{"compound": "gas-phase ion-pair formation e⁻ + ZnH(OSiMe3) → ZnH⁺ + OSiMe3⁻ + e⁻", "method": "B2GP-PLYP-D3(BJ)//ωB97X-D3(BJ)", "remark": "not checked against measurements", "thermodynamic threshold (T = 0 K) [eV]": 9.60}
{"compound": "gas-phase dissociative electron attachment e⁻ + Fe(CO)3(SMe2) → Fe(CO)3⁻ + Me2S", "method": "r2SCAN-D4//ωB97X-D3(BJ)", "remark": "not checked against measurements; a ground state's spin is unsure", "thermodynamic threshold (T = 0 K) [eV]": -0.51}
{"compound": "electron-induced loss of a singly charged hydrogen cation from gas-phase NiPr leaving neutral (CH3)2CN and 2 free electrons", "system": "parent molecule: isopropylnitrene", "method": "CCSD(T)//ωB97X-D3(BJ)", "remark": "not checked against measurements", "thermodynamic threshold (T = 0 K) [eV]": 14.75}
{"compound": "the gas-phase dissociative electron attachment e⁻ + Ir(OMe) → Ir + OCH3⁻", "method": "r2SCAN-D4//ωB97X-D3(BJ)", "remark": "not checked against measurements", "thermodynamic threshold (T = 0 K) [eV]": 1.59}
{"compound": "electron-induced dipolar dissociation of gaseous Si3H8 into Si2H5⁺ and SiH3⁻", "method": "PBE0-D3(BJ)//ωB97X-D3(BJ)", "remark": "not checked against measurements", "thermodynamic threshold (T = 0 K) [eV]": 9.53}
{"compound": "formation of the IrCl2⁺/F⁻ ion pair in electron collisions with free IrFCl2 molecules", "method": "PBE0-D3(BJ)//ωB97X-D3(BJ)", "remark": "not checked against measurements", "thermodynamic threshold (T = 0 K) [eV]": 9.76}
{"compound": "gas-phase dissociative electron attachment e⁻ + BCl2(dmp) → BCl(dmp)⁻ (as loosely held pieces) + Cl", "system": "dmp: 3-dimethylaminopropyl", "method": "r2SCAN-D4//ωB97X-D3(BJ)", "remark": "not checked against measurements", "thermodynamic threshold (T = 0 K) [eV]": 5.48}
{"compound": "the gas-phase dissociative electron attachment e⁻ + (CF3)2C=CH2 → CF3C(CF2)CH2 + F⁻", "system": "parent molecule: hexafluoroisobutene", "method": "ωB97M-V//ωB97X-D3(BJ)", "remark": "not checked against measurements", "thermodynamic threshold (T = 0 K) [eV]": 1.54}